Calculated properties

PBEsol run on Ru3/Cu(100), unreacted with the surface (remark: the same calculation in r2SCAN+rVV10 missed its lab check; the heaped form may be barely stable, or a saddle) finished: energy of the heaped or upright form less the flat-lying form = 1.37 eV
r2SCAN run on a-In2O3, In atom (bonded to 5 O; 2.33 Å from the defect) at an O vacancy holding one H (charge -1; as H on metal; the missing O was bonded to 3 In; nearest metals In at 1.4 Å, In at 1.9 Å, In at 2.3 Å, In at 3.1 Å and In at 3.8 Å) (remark: not checked against measurements; a learned potential made the glass; metals trap two of the electrons, and in HSE06 such forms are almost never as stable as charge +1; without the cell's charged background, about 0.2 eV higher per unit of positive charge; with the core hole its sign may differ) finished: In 1s binding energy shift in the initial-state approximation, relative to the In mean in the pristine film = -0.14 eV, defect-induced initial-state shift in the In 1s binding energy of the same atom = 0.02 eV
PBE0-D3(BJ)/SMD//B3LYP-D4 run on attack of aqueous HF2⁻ on SiGe beneath its native oxide (modeled by the Si(OSiH3)(GeH3)2-GeH3 cluster) with rupture of the Si–Ge bond, plus 3 explicit H2O, etchant conc. 1 M, proceeding associatively (remark: this method missed its lab check; no saddle was found, so a constrained structure stands in for it) finished: G(TS2) − G(separated reactants) for the Si–Ge bond-breaking step at 25 °C = 71.8 kJ/mol
PBE0-D3(BJ) on r2SCAN+rVV10 geometries run on TiO2 (amorphous), reaction Ti-O + H2O → Ti-OH + H-O of one molecule with one Ti-O bond, bond selected as typical, Ti–O distance 2.02 Å, first shell of 6 O for the attacked Ti and 3 Ti for the leaving O, Ti–O–Ti angles involving the bond 101°, 138° (remark: barely checked against measurements; a learned potential made the glass; other bonds change too; probably about 0.2 eV too low, to judge by coupled cluster on molecules; the search is unsure in glasses with a metal; includes the molecule's move from another atom, where it may react more easily; the attacked bond doesn't fully break; a higher saddle may lie on the way) finished: reaction barrier measured from the molecule's most stable state beside the bond = 0.40 eV
r2SCAN + defect scattering theory run on nickel disilicide in Fm-3m, Ti_i (remark: not checked against measurements; the real crystal may never be dilute in its defects) finished: specific residual resistivity (dilute limit) = 11.9 μΩ cm per at.%
ωB97M-V//r2SCAN+rVV10 run on amorphous SiO2 with 4.1 OH per nm², reaction O-H* + Ru(EtCp)2 → O-Ru(EtCp)* + EtCpH (Ru(EtCp)2 = bis(ethylcyclopentadienyl)ruthenium) at a full inhibitor layer of pivalic acid (bound by tBuCOOH + OH* → C5H9O2* + H2O; 2.8 per nm²), less one molecule per cell,, 1.45 nm² cell (remark: not checked against measurements; one patch of a glass that a learned potential made; the separated products may be too high; the slab has a lower form) finished: ΔE, separated reactants → separated products = 1.77 eV
LDA run on La-substituted polar orthorhombic ZrO2 with La on 6.25% of cation sites and 1.56% of the O sites vacant to compensate it, biaxially strained (-1%) (001) film, one Zr30La2O63 special quasi-random supercell, monodomain state, direction 1 the long axis and direction 3 the polar axis, with P measured from fluorite (remark: not checked against measurements) finished: elastic stiffness coefficient c44 (Voigt notation) = 82 GPa, elastic stiffness coefficient c55 (Voigt notation) = 84 GPa, elastic stiffness coefficient c66 (Voigt notation) = 118 GPa
r2SCAN on HSE06 geometries run on monoclinic HfO2 in P21/c, As on Hf's site, charge -2, spin 1/2, about C1 symmetry, nucleus: O with 3 Hf at 2.04 to 2.14 Å, 2.86 Å from the atom with the most spin (remark: this charge is never the stable one; in a test radical the isotropic part was over 25% off the all-electron value) finished: isotropic part of the ¹⁷O hyperfine tensor = -13.9 MHz, ¹⁷O anisotropic HFCC A_aniso (A∥ = A_iso + 2A_aniso) = -1.41 MHz
r2SCAN-D4//PBE0-D3(BJ) run on gas-phase reaction Hf(vinyl)(NMe2)3 → HfH(NMe2)3 + C2H2 (remark: not checked against measurements) finished: heat of reaction at 298 K (ΔH, negative if exothermic) = 192.4 kJ/mol
RPBE run on O at the asymmetric 82° grain boundary (-1 3 -2)/(-1 0 1) in C54 TiSi2, lowest arrangement found, 4.97 solute atoms per nm², with a the shortest axis and c the longest (remark: not checked against measurements; the solute changed the boundary's structure; a lower structure may exist) finished: mean segregation energy E_seg per solute atom referenced to the lowest-energy site in bulk TiSi2 (negative = favorable) = -1.93 eV
LAK + Landauer transport run on S at the Σ11 (113)[1-10] symmetric tilt grain boundary in fcc Rh, interstitial, 8.35 solute atoms per nm² (remark: the same calculation in r2SCAN missed its lab check on pure metals' clean boundaries; the solute changed the boundary's structure; may not be converged) finished: segregation-induced change in GB specific resistance = 0.322 fΩ m², RA product = 0.508 fΩ m², mean reflection coefficient for electrons = 54.8 %, G/A (Landauer) = 1.078 ×10¹⁵ S/m²
r2SCAN run on amorphous multicomponent oxide with In, Ga and Zn cations in a mole ratio of 2:1:1, O atom (bonded to 1 In, 1 Ga and 1 Zn; 2.77 Å from the defect) at an O vacancy holding two H (charge 0; as two H on metals; the missing O was bonded to 1 In, 1 Ga and 1 Zn; nearest metals Zn at 1.5 Å, Ga at 2.0 Å, In at 2.2 Å, Ga at 2.8 Å and Zn at 3.7 Å) (remark: not checked against measurements; a learned potential made the glass; with the core hole its sign may differ) finished: O 1s binding energy shift in the initial-state approximation, relative to the O mean in the pristine film = -0.28 eV, defect-induced initial-state shift in the O 1s binding energy of the same atom = 0.25 eV
detailed balance with unit sticking on r2SCAN+rVV10//rev-vdW-DF2 run on CpH/Ru(0001) (remark: the same calculation in rev-vdW-DF2 missed its lab check on binding energies) finished: lg(k_des/s⁻¹) at T = 200 °C = -11.0, lg(k_des/s⁻¹) at T = 300 °C = -6.0, lg(k_des/s⁻¹) at T = 400 °C = -2.5
scalar-relativistic r2SCAN run on an isolated pair of neutral Ni and Cu atoms, lowest electronic state found, positive if the Cu end is positive finished: dipole moment at R = 2 Å = -0.08 D
PBEsol run on CuAl in C2/m, chemical (antisite) disorder, LRO parameter 0.50, ordered = 1, random = 0 (remark: not fully relaxed) finished: density of states at the Fermi level = 0.26 states/(eV atom), per-atom energy increase over the pristine crystal = 0.127 eV per atom
HSE06 on r2SCAN geometries run on amorphous InGaO_x (In/Ga = 3/1), O atom (bonded to 3 In; to 4 In without the defect; 2.81 Å from the defect) at an O vacancy (charge +2; the missing O was bonded to 3 In; nearest metals In at 2.2 Å, In at 2.3 Å, In at 2.3 Å, In at 3.6 Å and In at 3.6 Å) (remark: such values missed their lab check; a learned potential made the glass; the sign means little, as η is near 1) finished: ¹⁷O C_Q = 4.08 MHz